DFT results

Calculations on double perovskite NiMnIn₂O₆ (010) (film thickness 10.6 Å) with HSEsol yield a maximum site-projected spin moment of 2.823 μ_B.
With HSE06, we obtain for the (010) surface of AuNi3Sn3 (Cm) (4.0 Å film) a calculated electronic band gap of 0.0 eV.
With r2SCAN0+SOC, we obtain for a neutral vacancy on the sulfur sublattice (site 2 of 3) in Cd₇S₅Se₂ (No. 119) (cell size N_atoms = 28) a calculated width of the largest electronic gap close to EF of 2.304 eV and a calculated energy gap between occupied and unoccupied states of 2.304 eV.
With LDA, we obtain for Al₃B₂P₄As (No. 8) a calculated minimum vertical band gap of 0.641 eV.